First-principles data

Measurements on GeS (Pnma) find a thermal conductivity of 2 W/(m K) (single crystal, 298 K, approximate). r2SCAN+rVV10 gives germanium monosulfide in No. 186 (T/K = 300) a lattice thermal conductivity of 4.7 W/(m K), an isotopically pure lattice thermal conductivity of 4.8 W/(m K), a lattice thermal conductivity in 100 nm grains of 3.6 W/(m K), a lattice thermal diffusivity of 2.9 mm²/s, an isochoric heat capacity of 1.63 MJ/(m³ K) and a heat capacity weighted anharmonic linewidth percent of frequency of 2.7.
r2SCAN+rVV10 gives ordered Sr₀.₈Ca₀.₂Te in No. 139 (T/K = 600) a lattice thermal conductivity of 3.4 W/(m K), an isotopically pure lattice thermal conductivity of 3.5 W/(m K), a lattice thermal conductivity in 100 nm grains of 2.6 W/(m K), a lattice thermal diffusivity of 3.0 mm²/s, an isochoric heat capacity of 1.14 MJ/(m³ K) and a heat capacity weighted anharmonic linewidth percent of frequency of 3.5.
r2SCAN meta-GGA predicts that Ca₄As₂S in No. 122 (T/K = 300) has a lattice thermal conductivity (a) of 1.8 W/(m K), a lattice thermal conductivity (b) of 1.8 W/(m K) and a lattice thermal conductivity (c) of 2.2 W/(m K).
r2SCAN+rVV10 predicts that Zn₃TeSe₂ in No. 9 (T/K = 300) has a lattice thermal conductivity of 11 W/(m K), an isotopically pure lattice thermal conductivity of 12 W/(m K), a lattice thermal conductivity in 100 nm grains of 5.2 W/(m K), a lattice thermal diffusivity of 6.9 mm²/s, an isochoric heat capacity of 1.63 MJ/(m³ K) and a heat capacity weighted anharmonic linewidth percent of frequency of 1.0.
r2SCAN meta-GGA gives lithium dihydrogen arsenate in No. 33 (T/K = 300) a lattice thermal conductivity of 1.9 W/(m K), an isotopically pure lattice thermal conductivity of 1.9 W/(m K), a lattice thermal conductivity in 100 nm grains of 1.5 W/(m K), a lattice thermal diffusivity of 0.90 mm²/s, an isochoric heat capacity of 2.10 MJ/(m³ K) and a heat capacity weighted anharmonic linewidth percent of frequency of 4.7.
r2SCAN meta-GGA gives CuPtO2 in Pmna (at 300 K) a lattice thermal conductivity (a) of 56 W/(m K), a lattice thermal conductivity (b) of 41 W/(m K) and a lattice thermal conductivity (c) of 54 W/(m K).
As measured, ScN (Fm-3m) has a thermal conductivity of 27.9 W/(m K) (cubic). r2SCAN meta-GGA gives rock-salt scandium nitride in No. 225 (T/K = 300) a lattice thermal conductivity of 39 W/(m K), an isotopically pure lattice thermal conductivity of 39 W/(m K), a lattice thermal conductivity in 100 nm grains of 23 W/(m K), a lattice thermal diffusivity of 14 mm²/s, an isochoric heat capacity of 2.75 MJ/(m³ K) and a heat capacity weighted anharmonic linewidth percent of frequency of 1.3.
r2SCAN meta-GGA gives Ag₂SrP₄O₁₂ in No. 125 (T/K = 300) a lattice thermal conductivity of 1.6 W/(m K), an isotopically pure lattice thermal conductivity of 1.6 W/(m K), a lattice thermal conductivity in 100 nm grains of 1.4 W/(m K), a lattice thermal diffusivity of 0.74 mm²/s, an isochoric heat capacity of 2.10 MJ/(m³ K) and a heat capacity weighted anharmonic linewidth percent of frequency of 3.2.